DFT results

HSE06 on r²SCAN+rVV10 geometries run on AlN with dual cation substitution by Ga (4.17%) and Lu (4.17%) in the layered-hexagonal (h-BN-type) phase, layers held planar, σ = 0, single SQS configuration, Al₄₄Ga₂Lu₂N₄₈ (remark: this method missed its lab check) finished: computed band gap Eg (counting any defect levels) = 4.3 eV
DFT-PBEsol run on zinc and tungsten co-doped tetragonal-phase ZrO₂ (P42/nmc), at 6.25% and 6.25% of cation sites, respectively, σ = 0, single SQS configuration, Zr₂₈Zn₂W₂O₆₄ (remark: not checked against measurements) finished: computed band gap Eg (counting any defect levels) = 2.9 eV
HSE06 on r²SCAN+rVV10 geometries run on rock salt ZnS with Ca on 25% of the cation sites, stress-free, one quasi-random Zn36Ca12S48 cell (remark: this method missed its lab check) finished: computed band gap Eg (counting any defect levels) = 2.9 eV
HSE06 on r²SCAN+rVV10 geometries run on polar orthorhombic (Pca21) Hf0.5Zr0.5O2 with Y on 12.5% of the cation sites and Mo on 6.25% of the cation sites, stress-free, one quasi-random Hf13Zr13Y4Mo2O64 cell (remark: not checked against measurements) finished: computed band gap Eg (counting any defect levels) = 3.1 eV
HSE06 on r²SCAN+rVV10 geometries run on rutile TiO2 with 1 Gd for Ti and 1 interstitial H in 16 formula units, lowest arrangement found, stress-free, space group P1 (remark: not checked against measurements; the rutile cell can't hold a distortion that may lower it; 4f levels left out) finished: computed band gap Eg = 3.5 eV
HSE06 on r²SCAN+rVV10 geometries run on TiO₂:P (rutile, 4 P_Ti and 1 V_Ti in 16 formula units), lowest-energy configuration found, zero stress, space group P1 (remark: not checked against measurements; the rutile cell can't hold a distortion that may lower it) finished: computed band gap Eg = 3.9 eV
HSE06 on r²SCAN+rVV10 geometries run on a bilayer of HfSSe (S-Hf-Se from the bottom) in AbC BaC stacking, sites lettered from the bottom, anions in capitals (remark: not checked against measurements) finished: computed band gap Eg = 1.5 eV
HSE06 on r²SCAN+rVV10 geometries run on wurtzite BeO with Mg on 4.17% of the cation sites, stress-free, one quasi-random Be46Mg2O48 cell, lowest unconstrained path found for polarization reversal in 48 formula units finished: computed band gap Eg (at the transition state) = 8.7 eV
DFT-r2SCAN run on K:HfO₂ in the antipolar Pbca phase, 6.25 cation% K, with compensating V_O on 4.69% of O sites, σ = 0, single SQS configuration, Hf₃₀K₂O₆₁ (remark: not checked against measurements) finished: computed band gap Eg (counting any defect levels) = 4.4 eV
HSE06 on r²SCAN+rVV10 geometries run on polar orthorhombic (Pca21) ZrO2 with Mg on 6.25% of the cation sites and compensating vacancies on 3.12% of the O sites, (111) film at 0% biaxial strain, one quasi-random Zr30Mg2O62 cell, uniform polarization reversal through the tetragonal structure (remark: the tetragonal structure is distorted) finished: computed band gap Eg (at the transition state) = 5.5 eV
DFT (LDA) run on perovskite BaTiO3 with 2 Bi for Ba and 2 Sc for Ti in 8 formula units, one quasi-random cell, stress-free, space group Cm (remark: not checked against measurements) finished: computed band gap Eg = 2.5 eV
HSE06 on r²SCAN+rVV10 geometries run on ZB AlN containing 8.33% iron (cation basis), σ = 0, single SQS configuration, Al₄₄Fe₄N₄₈ (remark: this method missed its lab check) finished: computed band gap Eg (counting any defect levels) = 2.5 eV
DFT-HSE06 run on monoclinic (P21/c) ZrO2 with Ho on 18.8% of the cation sites and compensating vacancies on 4.69% of the O sites, stress-free, one quasi-random Zr26Ho6O61 cell (remark: not checked against measurements; 4f levels left out) finished: computed band gap Eg (counting any defect levels) = 5.2 eV
HSE06 on r²SCAN+rVV10 geometries run on the 180° domain wall on (110) in polar orthorhombic (Pca21) Hf0.5Zr0.5O2, with the tetragonal pattern kept and the polar layers in register, cations ordered in planes that alternate along c (remark: not checked against measurements) finished: computed band gap Eg (with the walls, on the supercell's k-mesh) = 5.5 eV, valence band maximum referenced to the monodomain VBM = 0.15 eV, conduction band minimum relative to that of a single domain = 0.00 eV
DFT (LDA) run on PtSSe (Se/Pt/S, bottom to top) atop monolayer PtSe₂, AbC AcB stacking, stacking listed bottom to top, anions in uppercase, layers strained to a common in-plane lattice constant (remark: not checked against measurements) finished: computed band gap Eg = 0.6 eV
DFT-r2SCAN run on ZrO₂, polar orthorhombic Pca21 structure, O sublattice 1.56% vacant with no charge compensation, epitaxially constrained to the polar phase's 0% biaxially strained (111) plane, in its own most stable orientation, Zr₃₂O₆₃ cell (remark: not checked against measurements) finished: computed band gap Eg (counting any defect levels) = 1.7 eV